First-principles data

Calculations on tricopper arsenide (P6<sub>3</sub>/mmc) with RPA on RPBE's orbitals, for r²SCAN+rVV10's lowest face yield an E<sub>surf</sub> (RPA) of 0.96 J m⁻².
With DFT (r2SCAN), we obtain for a (10-2)-oriented AgGa<sub>7</sub>Gd<sub>8</sub>O<sub>24</sub> surface (P2<sub>1</sub>/m) an E<sub>surf</sub> of 1.2 J m⁻².